First-principles data

With r²SCAN-D4//ωB97X-D3(BJ), we obtain for the gas-phase dissociative ionization e⁻ + iPrOH → CH3CHOH⁺ + CH3 + 2 e⁻ (parent molecule: isopropanol) a reaction threshold energy from thermochemistry at 0 K of 10.08 eV.